Simulation summary

1. SiH3 adsorbed on Si-terminated NiSi2(111) precovered with 1.7 PF3 per nm², 1.15 nm² cell: RPBE//rev-vdW-DF2 (remark: the same calculation in rev-vdW-DF2 missed its lab check on clean surfaces; an adsorbed state may be short-lived) formation energy relative to SiH4(g) and H2(g) -0.38 eV, E_ads − E_ads(clean surface), positive if weaker -0.09 eV
2. Ga2O3 in the amorphous state, Ga atom (bonded to 4 O; 3.92 Å from the defect) at an O vacancy (charge 0; the missing O was bonded to 3 Ga; nearest metals Ga at 1.4 Å, Ga at 1.5 Å, Ga at 2.8 Å, Ga at 3.2 Å and Ga at 3.3 Å): HSE06 on r2SCAN geometries (remark: such values missed their lab check; a learned potential made the glass) ⁷¹Ga quadrupolar coupling constant C_Q 15.8 MHz
3. Si2CN4 (Aea2, orthorhombic), Li incorporated on the Si sublattice (Li(Si)): DFT (r2SCAN) (remark: this charge state isn't settled) Bader charge of the Li atom in charge state +3 0.91 e, Bader charge of the Li atom in charge state -1 0.88 e, Bader charge of the Li atom in charge state -3 0.88 e
4. SiI3OCH3* decomposition to CH3O* and SiI3* over the Si-terminated (210) facet of HfSi (lattice parameters ordered b < c < a): RPBE//rev-vdW-DF2 (remark: an adsorbate has partly split; the path may rise further; it probably has a faster way to split; only an estimate, as no saddle converged) forward barrier Ea,fwd, referenced to the adsorbed reactant 0.37 eV
5. amorphous In-Ga-Zn oxide (In:Ga:Zn = 4:1:1), In atom (bonded to 5 O and 1 H; to 5 O without the defect; 2.09 Å from the defect) at interstitial H (charge -1; as H on metal; nearest metals In at 1.8 Å, In at 2.1 Å, Zn at 3.0 Å, In at 3.1 Å and In at 3.4 Å): DFT (r2SCAN) (remark: not checked against measurements; a learned potential made the glass; usually not the lowest form at this charge; without the cell's charged background, about 0.2 eV higher per unit of positive charge; with the core hole its sign may differ) In 1s XPS binding energy shift (initial-state approximation) referenced to the mean of all In sites in the defect-free film 0.40 eV, initial-state In 1s core-level binding energy shift relative to the same atom in the defect-free structure -0.26 eV
6. TiN(100) after 11.2 per nm² N-to-2 O replacements on the bare surface, recoil ejection of O from the surface, primary knock-on atom O, 0.08 Å deeper than the outermost atom, 2 O–Ti bonds to the slab, directed along the normal toward vacuum, 0.71 nm² cell, 0 K: r2SCAN molecular dynamics (remark: not checked against measurements; from the kinematics of one elastic head-on hit from behind, so not a sputtering threshold) lowest helium ion kinetic energy that can impart the threshold recoil 17.2 eV, lowest neon ion kinetic energy that can impart the threshold recoil 11.2 eV, lowest argon ion kinetic energy that can impart the threshold recoil 13.5 eV, lowest krypton ion kinetic energy that can impart the threshold recoil 20.5 eV, lowest xenon ion kinetic energy that can impart the threshold recoil 28.4 eV, incident e⁻ energy at the onset of ejection by direct momentum transfer 74.8 keV
7. monoclinic (P21/c) Hf0.75Zr0.25O2 with Ba on 6.25% of the cation sites and compensating vacancies on 3.12% of the O sites, stress-free, one quasi-random Hf23Zr7Ba2O62 cell: r2SCAN+rVV10 (remark: not checked against measurements) short lattice constant of the pseudocubic cell 5.083 Å, intermediate pseudo-cubic cell parameter 5.257 Å, largest of the three pseudocubic cell lengths 5.275 Å
8. aminated monoclinic HfO2(001), with 3.8 bridging NH2 and 3.8 bridging OH per nm², O atom (bonded to H and O; accepting an H bond from N, donating an H bond to O) of intact adsorbed H2O2, coverage 0.95 per nm²: HSE06 ΔSCF on r2SCAN+rVV10 geometries (remark: its lab check passed, but had no case like this; the surface is metastable, as it has a lower form; less sure, as electrons probably drifted into a level that the hole pulls down) EB(O 1s) (adsorbate-free surface E_vac = 0, calibrated to one experimental line) 537.96 eV, O 1s relative binding energy (substrate line set to zero) 3.26 eV
9. dimer-reconstructed Si(100)-(2×1) surface with each dimer atom capped by one F, etch step F(g) → F (on the site's own Sn), with none of the surface's bonds parted (the first reaction of F• near the Sn-Si back bond of (*Si)2SnF2; once the site has reacted with 1 F2; Sn in place of the reacting Si atom), lateral cell area of 1.18 nm²: r2SCAN+rVV10 (remark: its electronic state is in doubt) zero-point energy correction to the reaction energy, from separated reactants to product 0.04 eV
10. 2H-MoTe2 (P63/mmc) with Ta on 4.17% of the Mo sites (5.4×10²⁰ cm⁻³), bulk layered crystal, periodic array of neutral dopants, at the undoped r2SCAN+rVV10 lattice, no spin-orbit coupling: TASK on r2SCAN+rVV10 geometries (remark: not checked against measurements) rigid-band EV − EF of the undoped host at the same hole density 0.131 eV, D(EF) for rigid bands of the pure host at matched hole density 7.9e+21 per eV per cm³
11. Al diffusion along the (10-12)[1-210] symmetric tilt grain boundary in hcp Ru: DFT (PBEsol) (remark: the same calculation in r2SCAN missed its lab check; may depend on the cell's width) migration activation energy Em of interstitial(cy) Al parallel to [10-1-1] 1.67 eV
12. zinc blende GaAs, As-site vacancy adjacent to Si incorporated on the As sublattice (V(As)–Si(As)), ground-state structure at each charge state q: DFT (r2SCAN) minimum principal component of the elastic dipole tensor for q = 0 (positive = expansive) -10.8 eV, second-largest principal component of the elastic dipole tensor for charge state 0 (positive if the defect expands the lattice) -2.2 eV, P1 in the 0 charge state (elastic dipole principal values ordered P1 ≥ P2 ≥ P3, positive for dilatation of the crystal) -0.3 eV
13. Zr (P63/mmc, hexagonal), vacancy-assisted Sb migration, occupying the Zr lattice site, associated with a missing Zr atom: PBEsol on r2SCAN geometries (remark: the same calculation in r2SCAN missed its lab check on differences between solutes) activation energy of diffusion with equilibrium vacancies 3.04 eV, Ea for diffusion at constant cv 0.87 eV
14. a-In–Ga–Zn–O with cation ratio In:Ga:Zn = 1:1:2, Ga atom (bonded to 4 O; 3.63 Å from the defect) at interstitial H (charge -1; as H on metal; nearest metals Zn at 1.7 Å, In at 2.0 Å, In at 2.8 Å, Zn at 3.1 Å and Ga at 3.4 Å): LAK on r2SCAN geometries (remark: such values missed their lab check; a learned potential made the glass; usually not the lowest form at this charge) ⁷¹Ga quadrupolar coupling constant C_Q 17.4 MHz
15. a single F adatom on Ag(100): RPBE (remark: not checked against measurements) adatom adsorption energy E_ads (gas-phase atom as zero, negative if bound) -3.450 eV
16. GaP (F-43m, cubic), interstitial Ni at the perfect screw dislocation, Burgers vector 1/2⟨110⟩, line along ⟨110⟩, core structure: glide set, reconstructed with a double period, one defect per 15.4 Å of line: DFT (r2SCAN) (remark: this method missed its lab check in Si) dislocation binding energy of the defect with charge 0, positive if attractive 1.19 eV
17. amorphous gallium zinc oxide with an atomic Ga:Zn ratio of 5:1, O atom (neighbours Ga at 1.87 Å (which has 4 O), Ga at 1.91 Å (4 O), Ga at 1.93 Å (4 O); 1.81 Å from the defect) at an O vacancy (charge +2; the missing O was bonded to 2 Ga and 2 Zn; nearest metals Ga at 2.2 Å, Ga at 2.4 Å, Zn at 2.5 Å, Zn at 2.7 Å and Ga at 3.0 Å), broadening of 1 eV, energy axis shifted so the ZnO peak matches experiment: r2SCAN with half a core hole (remark: not checked against measurements; a learned potential made the glass; includes a lasting rearrangement of the glass) oxygen K-edge photoabsorption cross section at peak 1 of 2 1.26 Mb, O K-edge absorption cross section at the 2nd of 2 peaks 1.14 Mb
18. anatase (TiO2), Y incorporated on the Ti sublattice adjacent to Mg incorporated on the Ti sublattice (Y(Ti)–Mg(Ti)), ground-state structure at each charge state q: DFT (r2SCAN) (remark: not checked against measurements) lowest eigenvalue of the elastic dipole tensor in charge state -1, with the Fermi level at the VBM (positive for lattice expansion) 22.8 eV, second-largest principal value of the elastic dipole tensor Pij at q = -1 with the Fermi level at the valence band edge (positive sign for expansion) 24.6 eV, maximum eigenvalue of the elastic dipole tensor Pij for q = -1 and EF = E_VBM (positive = expansive) 26.6 eV
19. gaseous Ir(hfac)(cod), name: (1,5-cyclooctadiene)(hexafluoroacetylacetonato)iridium: G0W0@ωB97X-D3(BJ)//ωB97X-D3(BJ) (remark: not checked against measurements) binding energy of occupied level 1, counted from the highest, with levels of like energy grouped 7.6 eV, binding energy of occupied level 2, counted from the highest, with levels of like energy grouped 8.2 eV, binding energy of occupied level 3, counted from the highest, with levels of like energy grouped 8.8 eV, binding energy of occupied level 4, counted from the highest, with levels of like energy grouped 10.0 eV, binding energy of occupied level 5, counted from the highest, with levels of like energy grouped 10.2 eV, binding energy of occupied level 6, counted from the highest, with levels of like energy grouped 11.5 eV
20. (0001)-oriented 4H-SiC in which every outermost silicon atom carries one hydrogen atom, etch step (*C)3Si• + XeF2(g) → (*C)3SiF + XeF(g) (the dangling bond taking F from XeF2), periodic slab with a lateral area of 0.98 nm²: r2SCAN+rVV10 (remark: on the hexagonally stacked one of this polytype's two terraces) Δμ⊥ per cell (outward positive, post-step minus pre-step surface, any gas product gone) -0.10 e Å
21. reaction cyclo[CCCH2CHCHCHCHCH]* → cyclo[CCCH2CCHCHCHCH]* + H* on Al/Cu-terminated θ-CuAl2(101): optB88-vdW//rev-vdW-DF2 (remark: the same calculation in rev-vdW-DF2 missed its lab check) forward barrier Ea,fwd, referenced to the adsorbed reactant 1.74 eV
22. w-AlN, Sb incorporated on the N sublattice (Sb(N)), spin magnetic moments of 2 and 1 μB in charge states +2 and +1, respectively: HSE06 + one-dimensional multiphonon theory (remark: the spin is unsure; from an extrapolated curve; other routes probably dominate; such values missed their lab check badly, and real capture can be far faster) σp(T = 300 K) for direct multiphonon capture of a hole at a defect of charge +1 8.8e-23 cm², σp(T = 150 K) for direct multiphonon capture of a hole at a defect of charge +1 7.3e-24 cm², σp(T = 450 K) for direct multiphonon capture of a hole at a defect of charge +1 3.8e-22 cm², direct multiphonon hole capture coefficient at room temperature for the defect in charge state +1 8.2e-16 cm³/s, thermal activation energy of σp near 300 K, hole capture by the defect in charge state +1 0.09 eV
23. monoclinic ZrO2(-111) surface, hydroxylated to 2.3 terminal OH nm⁻² and 2.3 bridging OH nm⁻², with 2.3 H2O nm⁻², reaction O-H* + ZrCp(NMe2)3 → O-Zr(C5H5)(NMe2)2* + HNMe2 (first ligand exchange), 1.33 nm² slab cell: r2SCAN+rVV10 formed Zr-O bond length in the final state (FS) 2.30 Å
24. α-Al2O3 (R-3c), C on O's site next to a vacancy of O, net spin 1 μB at charge -1 and 0 μB at charge -2, in a metastable form at charge -2: HISS (remark: such values missed their lab check) reorganization energy in charge state -1, from the optimized geometry of charge state -2 1.32 eV, Huang–Rhys factor in charge state -1, starting from the geometry of charge state -2 24, effective harmonic phonon energy of the q = -1 potential energy curve in the -1/-2 configuration coordinate diagram 46 meV, reorganization energy in charge state -2, from the optimized geometry of charge state -1 1.55 eV, Huang–Rhys factor in charge state -2, starting from the geometry of charge state -1 28, effective harmonic phonon energy of the q = -2 potential energy curve in the -1/-2 configuration coordinate diagram 46 meV
25. Pb2ZrTiO6 (R3m), Mn on Zr's site: DFT (r2SCAN) distance between Mn and its nearest neighbor O in the -1 charge state 1.90 Å, distance of the Mn atom from the lattice site, charge -1 0.18 Å, distance between Mn and its nearest neighbor O in the -2 charge state 2.04 Å, distance of the Mn atom from the lattice site, charge -2 0.14 Å
26. InP (F-43m, cubic), N on P's site at the P core of the 30° Shockley partial, Burgers vector 1/6⟨112⟩, line along ⟨110⟩, glide plane (111), core structure: glide set, with its core atoms paired along the line, one defect per 16.7 Å of line: DFT (r2SCAN) d_min(N–X) in bulk, X = any neighboring atom, charge state 0 2.25 Å, net charge on the nitrogen atom from Löwdin population analysis, for the bulk defect with total charge 0 -0.81 e, V_rel in bulk (charge state 0) -25.2 Å^3
27. amorphous SiO2 with 4.1 OH per nm², band of the Si-O stretch of OH bonded to Si (the 2nd highest in wavenumber of 3 such; one mode per cell) at the reacting site after the step (O)2Hf(NEtMe)2* + H2O → (O)2Hf(NEtMe)(OH)* + HNEtMe (earlier: Hf(NEtMe)4 binds at O-H and loses NEtMe as HNEtMe, then the grafted group loses NEtMe as HNEtMe to another O-H), 1.5 nm² cell: rev-vdW-DF2 (remark: such values missed their lab check in r2SCAN+rVV10; one small patch, and a learned potential made the glass; the product may have lower forms) wave number (harmonic) 990 cm^-1
28. one H atom filling a single Ti vacancy 5.1 Å beneath the Si/Ti-terminated (210) facet of TiSi, axes b < c < a, H sits at the side of the vacancy, whose formation is included: rev-vdW-DF2 (remark: this method missed its lab check on pure metals) substitution energy E_sub, H on Ti site, μ_H = ½ μ(H2, gas), μ_Ti = μ(bulk Ti) 3.19 eV
29. substitutional Mg on Al sites at the RuAl(110)/O-terminated α-quartz SiO2(0001) coincidence interface, areal solute density 1/1.26 nm⁻², commensurate 10:6 surface cells, θ = 0°, ε(SiO2) = 1.1%, -1%: RPBE (remark: not checked against measurements; an idealized interface, with no sites tried inside the SiO2; the partner has distorted; the host has moments that may be an artifact; the interface was relaxed in a higher electronic state) impurity segregation energy at the most favourable site with respect to a substitutional lattice site in bulk RuAl (negative = exothermic) -2.19 eV
30. amorphous In-Ga oxide (In:Ga = 1:2), Ga atom (neighbours O at 1.83, 1.91 and 2.02 Å; H at 1.55 Å; nearest metal Ga at 2.92 Å; 1.55 Å from the defect) at an O vacancy holding two H (charge 0; as two H on metals; the missing O was bonded to 3 Ga; nearest metals Ga at 1.9 Å, Ga at 2.3 Å, Ga at 2.7 Å, Ga at 3.0 Å and Ga at 3.3 Å): DFT (r2SCAN) (remark: such values missed their lab check; a learned potential made the glass; includes a lasting rearrangement of the glass) ⁷¹Ga quadrupolar coupling constant C_Q -37.9 MHz, electric field gradient asymmetry parameter 0.59
31. amorphous gallium zinc oxide with an atomic Ga:Zn ratio of 1:1, O atom (bonded to 2 Ga and 1 Zn; 3.17 Å from the defect) (the lower in coupling of 2 such) at an O vacancy (charge +2; the missing O was bonded to 2 Ga and 1 Zn; nearest metals Ga at 1.9 Å, Zn at 2.0 Å, Ga at 2.7 Å, Ga at 3.3 Å and Zn at 3.4 Å): LAK on r2SCAN geometries (remark: such values missed their lab check; a learned potential made the glass) C_Q (e²qQ/h) of ¹⁷O 4.84 MHz
32. free-standing TiO2 in the rutile structure (P42/mnm, (110) slab, thickness = 6 cation layers), 2×1 cell, bare, 1 La on Ti sites and 1 F on O sites per 38 Å² cell, dopants in the outermost cation layer: one-shot HSE06 on r2SCAN+rVV10 orbitals and geometries (remark: not checked against measurements; the k-mesh can miss a band edge) ionization potential (IP) at the face nearest the dopants 5.71 eV, ionization energy at the surface far from the dopants 8.34 eV